## Mo7RuN8 [P-3m1], -1% equibiaxial strain in (0001)
PET-OMAD-S (machine-learned potential) results
strain energy per atom: 3.580 meV/atom
average in-plane stress (tensile positive): -5.946 GPa

## PbLaFe2O6 [R32]
AM05 results
total magnetic moment per atom: 0.6 Bohr magnetons per atom